cobalt aluminide in Pm3̄m, No. 221, unsupported nanowire of diameter 1.47 nm with its axis along [111], made, modeled as a periodic Al₃₇Co₃₇ cell of 74 atoms
functional: RPBE on rescaled PBEsol geometries
remark: functionals differ widely on its moments
maximum magnetic moment per atomic site: 0.77 μ_B
minimum local magnetic moment (negative if antiparallel to the largest): -0.04 μ_B
signed sum of atomic magnetic moments in the 74-atom cell: 12.98 μ_B

nickel in Fm3̄m, No. 225, free-standing (111) nanofilm (thickness 1.4 nm), 7-layer slab
functional: DFT (PBEsol)
maximum magnetic moment per atomic site: 0.66 μ_B
minimum local magnetic moment (negative if antiparallel to the largest): 0.61 μ_B
signed sum of atomic magnetic moments in the 7-atom cell: 4.49 μ_B

Ru₂Si in Pnma, No. 62, free-standing (100) nanofilm (thickness 0.7 nm), 16 atomic planes, both surfaces ending in Ru 0.18 Å above the adjacent Si plane as cut
functional: PBEsol on rescaled r²SCAN geometries
remark: functionals differ widely on its moments
maximum magnetic moment per atomic site: 0.00 μ_B